According to PET-MAD-S 1.6 (machine-learned potential), Cd₃Mg₃Se₅Te [No. 156] has a lowest optical phonon at the zone centre (negative if imaginary) of 23.88 cm⁻¹.

According to HSE06, SrAgLiGe2 [I-4m2] has a lowest optical phonon at the zone centre (negative if imaginary) of 81.80 cm⁻¹.